Formula & Symmetry & Case & Functional & Electron affinity [eV] \\
\hline
ZnInAlO$_{4}$ & R3m & (11$\bar{2}$0) surface, d$_{slab}$ = 8.2 Å & DFT-r2SCAN & 3.97 \\
1T-HfS$_{2}$ & P$\bar{3}$m1 & 2D slab, 2-layer slab & DFT (LDA) & 5.48 \\
PbBr$_{2}$ & - & 2D slab & DFT-PBEsol & 4.43 \\
zinc blende CdO & - & (110) surface, d$_{slab}$ = 5.4 Å & DFT-PBEsol & 4.82 \\
NaO$_{3}$Cl & P2$_{1}$/m & (001) surface, d$_{slab}$ = 12.4 Å & vdW-DF-C09 & 2.00 \\
SiGe3 & P3m1 & (11-20) surface, 4.0 Å film, hydrogen-capped & DFT-r2SCAN & 2.73 \\
alpha-LiGaO2 & R-3m & (11-20) surface, 7.2 Å film & DFT (LDA) & 3.54 \\
GeAsSe & - & neutral Ge-on-As antisite in a sheet, 24-atom cell & DFT-PBEsol & 4.94 \\